First-principles data

Crystal  Case  Method  Remark  Energy change on reactive adsorption of the gas-phase molecule (negative if exothermic) [eV]
benzaldehyde adsorbed on amorphous SiO2 with 2.1 OSiMe3 and 2.1 OH per nm²  coverage 0.69 per nm², reacted: C8H9O (with CH3 from the surface, on Si)  ωB97M-V//r²SCAN+rVV10  not checked against measurements; one small patch, and a learned potential made the glass; the surface is metastable, as it has a lower form; other products may be lower  -1.96
dicobalt hexacarbonyl tert-butylacetylene adsorbed on bare monoclinic HfO2(-111)  coverage 0.76 per nm², reacted: 3 of its O on 1 Hf, 1 of its Co on 1 O, rearranged, and in the adsorbate 1 Co-C bond opened and 1 C-C and 2 Co-C bonds formed  r²SCAN+rVV10  not checked against measurements; other products may be lower  -2.33
adsorbed Cl2 on Si(110):H with every surface Si site bearing one H  coverage 0.80 per nm², reacted: split into 2 × Cl (on Si), 1 Cl-Cl bond opened  RPBE-D3//r²SCAN+rVV10  not checked against measurements; other products may be lower  -2.98
SiBr4 on clean α-Al2O3(0001)  coverage 0.73 per nm², reacted: split into SiBr3 (on Al and O) and Br (on Al), 1 Br-Si bond opened  ωB97M-V//r²SCAN+rVV10  not checked against measurements; other products may be lower  -3.64